Computed values

β-ZrF4(100) with one added ZrF4 unit, reaction Zr* + 4 F* + H2(g) → ZrHF3(g) + HF(g) at the added Zr atom (originally bonded to 6 F), 1.54 nm² cell; RPBE//r2SCAN+rVV10 (remark: r2SCAN+rVV10 missed its lab check on which materials etch); overall reaction energy, normalised to the number of atoms removed 1.90 eV